First-principles data

[r2SCAN+rVV10] Ru solute at the Rh(111)∥BLG coincidence-lattice interface, substituting on the most open Rh site, one solute atom per 0.81 nm², matched at 13:16 surface cells, rotated by 13.9°, graphene strained by -1.6% and -1.6% (remark: not checked against measurements; an idealized interface, with no sites tried inside the graphene): solute segregation energy, referenced to a substitutional site in bulk Rh (negative values favour segregation) = 0.30 eV
[DFT-r2SCAN] Ti at the Rh(111)/TaN(0001) coincidence interface with N-terminated WC-type TaN, substituting for Rh 0.4 Å from the interface plane, one solute atom per 1.00 nm², matched at 16:13 surface cells, rotated by 13.9°, TaN strained by 1.5% and 1.5% (remark: not checked against measurements; an idealized interface, with no sites tried inside the TaN): solute segregation energy, referenced to a substitutional site in bulk Rh (negative values favour segregation) = -1.19 eV
[DFT-r2SCAN] magnesium at the Σ7 (321)[-111] symmetric tilt grain boundary in fcc rhodium, substituting on the most open Rh site, one solute atom per 0.81 nm² (remark: this method missed its lab check): solute segregation energy, referenced to a substitutional site in bulk Rh (negative values favour segregation) = -0.10 eV
[DFT-PBEsol] Zr at the Rh(111)/TiN(111) coincidence interface with Ti-terminated TiN, one solute atom per 1.00 nm², matched at 16:13 surface cells, rotated by 13.9°, TiN strained by -0.4% and -0.4% (remark: not checked against measurements; an idealized interface, with no sites tried inside the TiN): minimum segregation energy over all sites, relative to a substitutional site in bulk Rh (negative if bound) = -0.04 eV